First-principles data

Q: What does DFT (r2SCAN) give for CaYAg2Ga4 (Amm2)?
A: The volume per atom is 20 Å³/atom.